Simulation summary

- clean TiN(100), reaction [C6H6N]* + CCTBA → [C6H6N]Co2(CO)5(C6H10)* + CO (CCTBA = dicobalt hexacarbonyl tert-butylacetylene) at a full inhibitor layer of aniline (bound by aniline → C6H6N* + ½ H2; 4.5 per nm²), less one molecule per cell,, 1.78 nm² cell, gas at 10 Pa: transition-state theory on rev-vdW-DF2//r²SCAN+rVV10 (remark: not checked against measurements; from a constrained structure, not a true saddle; the final products' energy is unknown; with estimated vibrations) log10 of the site-normalized net reaction rate in s⁻¹ at 150 °C, with competing channels neglected -30.4, log10 of the site-normalized net reaction rate in s⁻¹ at 250 °C, with competing channels neglected -25.0, log10 of the site-normalized net reaction rate in s⁻¹ at 350 °C, with competing channels neglected -21.3
- amorphous HfO₂ slab terminated by 6.7 F per nm², reaction F* + HfCl4 → Cl* + HfFCl3, 1.19 nm² cell, gas at 10 Pa: transition-state theory on HSE06-D3(BJ)//r²SCAN+rVV10 (remark: r2SCAN+rVV10 missed its lab check on sticking probabilities; includes a rearrangement of the surface; one patch of a glass that a learned potential made; the saddle may be that of another motion; the slab has a lower form) activation energy for reaction out of the adsorbed state from the Arrhenius equation at 250 °C 0.76 eV, decadic logarithm of the rate coefficient in s⁻¹ for reaction out of the adsorbed state at 250 °C 5.5, log10 of the forward turnover frequency in s⁻¹ at 250 °C, neglecting the reverse reaction 4.1
- amorphous Al2O3 with 7.2 OH per nm², reaction [C2H3O2]* + MoF6 → F* + [C2H3O2]MoF5* at a full inhibitor layer of acetic acid (bound by AcOH + OH* → C2H3O2* + H2O; 5.4 per nm²), 1.11 nm² cell, gas at 10 Pa: transition-state theory on rev-vdW-DF2//r²SCAN+rVV10 (remark: not checked against measurements; from a constrained structure, not a true saddle; one patch of a glass that a learned potential made; other bonds change too; the constraint may raise the top; the product can fall back, so it assumes a further step that takes 1 s; the reference layer relaxed to a lower form; the slab has a lower form; with estimated vibrations) log10 of the site-normalized net reaction rate in s⁻¹ at 250 °C, with competing channels neglected -28.1, log10 of the site-normalized net reaction rate in s⁻¹ at 400 °C, with competing channels neglected -24.9, log10 of the site-normalized net reaction rate in s⁻¹ at 550 °C, with competing channels neglected -22.9
- bare Ru(0001) surface, HfCl4 adsorbed on a full inhibitor layer of 1,3-diisopropylimidazol-2-ylidene (bound by IiPr → C9H15N2* + ½ H2; 1.9 per nm²), less one molecule per cell,, 1.57 nm² cell: rev-vdW-DF2//r²SCAN+rVV10 (remark: not checked against measurements) adsorption energy of the intact molecule, negative when bound -2.74 eV
- Si0.5Ge0.5(100)-(2×1), with one H on each dimer atom, reaction Si-H* + RuCp2 → Si-Ru(C5H5)* + CpH (with further changes of bonds; RuCp2 = bis(cyclopentadienyl)ruthenium), 1.22 nm² cell, gas at 10 Pa: transition-state theory on HSE06-D3(BJ)//r²SCAN+rVV10 (remark: r2SCAN+rVV10 missed its lab check on sticking probabilities; one random arrangement of the alloy; other bonds change too) log10 of the site-normalized net reaction rate in s⁻¹ at 150 °C, with competing channels neglected -13.1, log10 of the site-normalized net reaction rate in s⁻¹ at 250 °C, with competing channels neglected -10.5, log10 of the site-normalized net reaction rate in s⁻¹ at 350 °C, with competing channels neglected -8.8, log10 of the site-normalized net reaction rate in s⁻¹ at 450 °C, with competing channels neglected -7.4
- H-terminated Si(110) (one H per top-layer Si atom), reaction Si-H* + Hf(MeCp)2Me(OMe) → Si-Hf(MeCp)2Me* + MeOH (Hf(MeCp)2Me(OMe) = methoxo(methyl)bis(methylcyclopentadienyl)hafnium), 1.25 nm² cell, gas at 10 Pa: transition-state theory on optB88-vdW//r²SCAN+rVV10 (remark: r2SCAN+rVV10 missed its lab check on sticking probabilities; a lower path may exist; the saddle may be that of another motion; with estimated vibrations) decadic logarithm of the rate coefficient in s⁻¹ for reaction out of the adsorbed state at 250 °C -10.4
- amorphous SiO2 with 4.1 OH per nm², reaction O-H* + HfCp(NMe2)3 → O-Hf(C5H5)(NMe2)2* + HNMe2 (HfCp(NMe2)3 = (cyclopentadienyl)tris(dimethylamido)hafnium) at a full inhibitor layer of CF3COOH (bound by CF3COOH + OH* → C2O2F3* + H2O; 3.4 per nm²), less one molecule per cell,, 1.45 nm² cell, gas at 10 Pa: transition-state theory on rev-vdW-DF2//r²SCAN+rVV10 (remark: not checked against measurements; one patch of a glass that a learned potential made; the slab has a lower form; with estimated vibrations) decadic logarithm of the rate coefficient in s⁻¹ for reaction out of the adsorbed state at 250 °C 12.0, log10 of the reverse rate constant in s⁻¹ at 250 °C 12.9, decadic logarithm of the reaction probability per incident molecule at 250 °C -1.9
- bare β-Mo2N(001), MoCl5 adsorbed, 1.44 nm² cell: transition-state theory on rev-vdW-DF2//r²SCAN+rVV10 (remark: not checked against measurements; its electronic state is in doubt; r2SCAN+rVV10's magnetism here may be an artefact; the slab has a lower form) activation energy of non-dissociative desorption at 250 °C (Arrhenius) 6.31 eV, base-10 logarithm of the rate constant for desorption of the intact molecule in s⁻¹ at 150 °C -55.8, base-10 logarithm of the rate constant for desorption of the intact molecule in s⁻¹ at 250 °C -41.4, base-10 logarithm of the rate constant for desorption of the intact molecule in s⁻¹ at 350 °C -31.7, base-10 logarithm of the rate constant for desorption of the intact molecule in s⁻¹ at 450 °C -24.7